Simulation summary

Within r2SCAN+rVV10, an N atom (bonded to 3 C, and to Hf of the surface) of intact adsorbed NMe3 on non-crystalline HfO2 carrying 6.7 OH per nm² of surface (θ = 0.84 nm⁻²) (remark: one small patch, and a learned potential made the glass) is found to have a N–C bond length of 1.47 Å, an adsorbate–surface N–Hf bond length of 2.56 Å and a vertical position with respect to the top non-H surface atom prior to adsorption of -1.0 Å.
Within r2SCAN+rVV10, an N atom (in C2H6N; bonded to 2 C, and to Al of the surface) of reacted SiH(NMe2)3 (split into C4H13N2Si (on Al and N) and C2H6N (on Al)) on AlN(10-10) (clean surface) (θ = 1.08 nm⁻²) (remark: other products may be lower) is found to have a N–C bond length of 1.45 Å, an adsorbate–surface N–Al bond length of 1.85 Å and a vertical position with respect to the top non-H surface atom prior to adsorption of 1.9 Å.